Computed values

When β-gallia is calculated with DFT (PBEsol), the bulk modulus B_0 is 170 GPa. When it is measured, the bulk modulus is 185 GPa (β, Voigt average from measured single-crystal stiffnesses). We ran MACE-MPA-0 (machine-learned potential) on SrCaTi2O6 [No. 121] (+1.6% (001) biaxial strain, out-of-plane dimension fixed) and found that its energy relative to the unstrained structure is 6.925 meV per atom and its average of the two in-plane principal stresses (tension taken as positive) is 5.629 GPa. When Tl2CrMnCl6 [No. 123] (uniaxially strained by -1% along [100]) is calculated with DFT (PBE), the density of states within about 0.2 eV of the Fermi energy is 0.094 states/eV per atom, the DOS spin polarization near E_F is 95.46 %, the maximum spin magnetic moment on a single atom is 4.338 μB, the energy relative to the unstrained structure is 0.556 meV per atom and the tension-positive uniaxial stress is -0.542 GPa. We ran r2SCAN meta-GGA on WV2MoO10 [P-4] and found that its mean atomic volume is 13.3 Å³ per atom. We ran SevenNet-0 (machine-learned potential) on HfTa2Nb2Si5 [R3m] (remark: doubtful: it relaxed to a cell whose proportions differ from the given one's by over 8%) and found that its G_H is 33.83 GPa, its VRH Young's modulus is 94.17 GPa, its c11 is 197.7 GPa, its c12 is 94.77 GPa, its c13 is 140.9 GPa and its c33 is 156.3 GPa. We ran DFT (PBEsol) on Y5InN6 [C2/m] and found that its avg. NN distance at the Y site (6 neighbors) is 2.405 angstrom. When Zn2TiGeO6 [No. 146] is calculated with DFT (PBE), the theoretical density is 5.487 g/cm³, the average nearest-neighbor distance is 1.920 angstrom, the a-axis length is 5.094 angstrom, the unit-cell parameter c is 14.03 angstrom and the avg. NN distance at the Ti site (6 neighbors) is 1.991 angstrom. We ran MACE-MPA-0+D3(BJ) (machine-learned potential) on LuGaO3 [P3m1] (-1.2% biaxial strain in the (0001) plane) and found that its energy relative to the unstrained structure is 3.591 meV per atom and its average of the two in-plane principal stresses (tension taken as positive) is -4.011 GPa. We ran PET-MAD-S 1.6 (machine-learned potential) on Al2GaP3 [Imm2] and found that its mean atomic volume is 20.4 Å³ per atom. When SnSi5 [No. 156] is calculated with PET-OMAD-S (machine-learned potential), the formation energy per atom is 0.10 eV per atom. We ran revPBE on PtNiRuSi6 [No. 44] and found that its density of states within about 0.2 eV of the Fermi energy is 0.243 states/eV per atom. When Ta2NbN3 [No. 8] (-2.4% (001) biaxial strain, out-of-plane dimension fixed) is calculated with DFT (PBE), the average nearest-neighbor distance is 2.182 angstrom, the minimum first-shell distance around Ta is 2.179 angstrom and the longest Ta bond length in the first coordination shell is 2.233 angstrom. When Mo2Re [No. 69] (+2% (001) biaxial strain, out-of-plane dimension fixed) is calculated with DFT (PBE), the density of states within about 0.2 eV of the Fermi energy is 0.902 states/eV per atom and the average v_F is 6.385 10⁵ m/s. When 4H-carborundum (+2% (11-20) biaxial strain) is calculated with GFN1-xTB (tight binding), the calculated band gap is 2.27 eV. As measured, unstrained SiC (4H, P63mc) has a band gap of 3.26 eV (below 5 K). We ran DFT (PBE) on TiSiCO6 [No. 3] and found that its formation energy per atom is -2.20 eV per atom. We ran HSE06@PBE on Cd3HgTe4 [P-43m] (+2% biaxial strain in the (001) plane) and found that its calculated smallest direct gap is 1.015 eV. In the lab, Cd0.75Hg0.25Te (alloy, F-43m) shows an optical gap of 1.03 eV (film, electrodeposited, annealed at 300 C, optical absorption). We ran GW (G0W0@PBE) on ScInAl2O6 [No. 164] (P = 6 GPa) and found that its calculated band gap is 4.98 eV. We ran optB88-vdW on ordered ReS1.5Se0.5 [No. 156] and found that its density of states within about 0.2 eV of the Fermi energy is 0.943 states/eV per atom. When ScInGa2O6 [No. 146] (+0.75% (0001) biaxial strain) is calculated with DFT (PBE), the calculated band gap is 2.53 eV. When ordered HfS0.5Se1.5 [No. 164] (P-3m1 configuration, 25% heteroatomic pairs) is calculated with DFT-LDA (remark: doubtful: it includes the strain energy of another functional's geometry), the formation energy per atom is -1.49 eV per atom. When Pb2HfTiO6 [P4mm] is calculated with DFT (PBEsol), the mean atomic volume is 13.3 Å³ per atom. We ran r²SCAN+rVV10 on AuO2 (gold dioxide) [No. 69] and found that its density of states within about 0.2 eV of the Fermi energy is 0.755 states/eV per atom and its average v_F is 2.533 10⁵ m/s. We ran PET-OMat-S (machine-learned potential) on shandite-type Ni3Sn2S2 (-1% (10-10) biaxial strain) and found that its energy relative to the unstrained structure is 1.351 meV per atom and its average of the two in-plane principal stresses (tension taken as positive) is -1.329 GPa. When Y2HfGeO7 [No. 8] (uniaxially strained by +0.8% along [010]) is calculated with DFT (PBEsol), the static relative permittivity is 10.1.